{"formula": "Ba6MgPbO2", "sg": "Fm-3m, No. 225", "case": "under biaxial strain of +2% in the (001) plane", "xc": "r²SCAN", "near-Fermi-level density of states (DOS, window half-width ≈ 0.2 eV) [states/eV per atom]": 0.868, "strain energy Es [meV per atom]": 3.794, "average in-plane normal stress (+ tensile, − compressive) [GPa]": 0.874}
{"formula": "L12 TiPt3", "sg": "Pm-3m", "case": "+1% uniaxial strain along [001], other dimensions held", "xc": "HSE", "remark": "doubtful", "near-Fermi-level density of states (DOS, window half-width ≈ 0.2 eV) [states/eV per atom]": 0.219, "⟨vF⟩ [10⁵ m/s]": 3.538}
{"formula": "WMoIr2Ni4", "sg": "Amm2, No. 38", "xc": "HSEsol", "near-Fermi-level density of states (DOS, window half-width ≈ 0.2 eV) [states/eV per atom]": 0.491}
{"formula": "Mo2N", "sg": "P-31m, No. 162", "xc": "r²SCAN", "near-Fermi-level density of states (DOS, window half-width ≈ 0.2 eV) [states/eV per atom]": 0.626, "isotropic shear modulus μ (Hill approximation) [GPa]": 126.3, "VRH-averaged elastic modulus E [GPa]": 334.0, "single-crystal elastic constant C11 [GPa]": 474.5, "single-crystal elastic constant C12 [GPa]": 169.6, "single-crystal elastic constant C13 [GPa]": 283.8, "experiment": "Mo2N (fcc, Fm-3m): Young's modulus 401 GPa (film, nanoindentation)"}
{"formula": "B2 CoFe", "sg": "Pm-3m", "xc": "r²SCAN", "near-Fermi-level density of states (DOS, window half-width ≈ 0.2 eV) [states/eV per atom]": 0.387, "⟨vF⟩ [10⁵ m/s]": 5.535, "spin polarisation near the Fermi level [%]": -28.53, "largest local magnetic moment (spin contribution) [Bohr magnetons]": 3.045, "experiment": "ordered moment 3.05 μB (ordered CsCl type, for Fe, approximate)"}
{"formula": "CeV2", "sg": "P6/mmm, No. 191", "xc": "r²SCAN", "near-Fermi-level density of states (DOS, window half-width ≈ 0.2 eV) [states/eV per atom]": 1.746, "⟨vF⟩ [10⁵ m/s]": 2.335, "single-crystal elastic constant C11 [GPa]": 143.5, "single-crystal elastic constant C12 [GPa]": 101.8, "single-crystal elastic constant C13 [GPa]": 65.31, "single-crystal elastic constant C33 [GPa]": 105.2}
{"formula": "SrCuPb", "sg": "P63/mmc", "xc": "vdW-DF-C09", "near-Fermi-level density of states (DOS, window half-width ≈ 0.2 eV) [states/eV per atom]": 0.756}
{"formula": "Rh2Pd2SbAs", "sg": "P4mm, No. 99", "case": "uniaxially strained by -2% along [110]", "xc": "HSE", "near-Fermi-level density of states (DOS, window half-width ≈ 0.2 eV) [states/eV per atom]": 0.120}
{"formula": "IrRh6In", "sg": "P4/mmm, No. 123", "case": "uniaxially strained by +1.5% along [001]", "xc": "r2SCAN+SOC", "near-Fermi-level density of states (DOS, window half-width ≈ 0.2 eV) [states/eV per atom]": 0.872, "strain energy Es [meV per atom]": 2.525, "uniaxial stress σ (positive in tension) [GPa]": 3.664}
{"formula": "HfRhIn5", "sg": "P4/mmm, No. 123", "case": "P = 2 GPa", "xc": "GGA-PBEsol", "near-Fermi-level density of states (DOS, window half-width ≈ 0.2 eV) [states/eV per atom]": 0.408}
{"formula": "Hf5Zn4Al", "sg": "P4/mmm, No. 123", "xc": "LDA+SOC", "near-Fermi-level density of states (DOS, window half-width ≈ 0.2 eV) [states/eV per atom]": 0.507}
{"formula": "InGaBi2", "sg": "C2/m, No. 12", "xc": "LDA", "near-Fermi-level density of states (DOS, window half-width ≈ 0.2 eV) [states/eV per atom]": 0.389}
{"formula": "Mg2Ni2Si3", "sg": "C2/m, No. 12", "case": "uniaxially strained by -1% along [100]", "xc": "LDA", "near-Fermi-level density of states (DOS, window half-width ≈ 0.2 eV) [states/eV per atom]": 0.294}
{"formula": "CaAuSb", "sg": "P63mc, No. 186", "case": "+2.4% equibiaxial strain in (10-10), other strain components zero", "xc": "HSE", "near-Fermi-level density of states (DOS, window half-width ≈ 0.2 eV) [states/eV per atom]": 0.021}
{"formula": "Hf4TiC5", "sg": "R-3m", "xc": "vdW-DF3-opt1", "near-Fermi-level density of states (DOS, window half-width ≈ 0.2 eV) [states/eV per atom]": 0.150}
{"formula": "V2WSi6", "sg": "C222, No. 21", "case": "uniaxially strained by -2% along [001]", "xc": "r2SCAN+SOC", "near-Fermi-level density of states (DOS, window half-width ≈ 0.2 eV) [states/eV per atom]": 0.369, "uniaxial stress σ (positive in tension) [GPa]": -9.442}
{"formula": "La2AuCdSi2", "sg": "P-6m2, No. 187", "case": "at the lattice parameters of La2AuZnSi2", "xc": "HSE", "near-Fermi-level density of states (DOS, window half-width ≈ 0.2 eV) [states/eV per atom]": 0.552}
{"formula": "SnPd3Te6", "sg": "R3m", "xc": "GGA-PBEsol", "near-Fermi-level density of states (DOS, window half-width ≈ 0.2 eV) [states/eV per atom]": 0.476}
{"formula": "Fe4PtNi", "sg": "P6/mmm", "case": "+2% biaxial strain in the (0001) plane", "xc": "OFR2", "near-Fermi-level density of states (DOS, window half-width ≈ 0.2 eV) [states/eV per atom]": 1.173, "spin polarisation near the Fermi level [%]": -40.95, "largest local magnetic moment (spin contribution) [Bohr magnetons]": 2.422, "strain energy Es [meV per atom]": 6.767, "average in-plane normal stress (+ tensile, − compressive) [GPa]": 6.297}
{"formula": "Cr2Hf2C3", "sg": "C2/m, No. 12", "xc": "GGA-PBEsol", "near-Fermi-level density of states (DOS, window half-width ≈ 0.2 eV) [states/eV per atom]": 0.610}
{"formula": "Cs2CrBr6", "sg": "Fm-3m, No. 225", "xc": "TPSS", "near-Fermi-level density of states (DOS, window half-width ≈ 0.2 eV) [states/eV per atom]": 1.571, "spin polarisation near the Fermi level [%]": 51.17, "largest local magnetic moment (spin contribution) [Bohr magnetons]": 2.656}
{"formula": "Pt2CuGa", "sg": "P4/mmm, No. 123", "xc": "GGA-PBEsol", "near-Fermi-level density of states (DOS, window half-width ≈ 0.2 eV) [states/eV per atom]": 0.196}
{"formula": "L12 Au3Cu", "xc": "vdW-DF3-opt1", "remark": "doubtful", "near-Fermi-level density of states (DOS, window half-width ≈ 0.2 eV) [states/eV per atom]": 0.332}
{"formula": "Ti3Al7", "sg": "C2/m", "xc": "WC", "near-Fermi-level density of states (DOS, window half-width ≈ 0.2 eV) [states/eV per atom]": 0.478}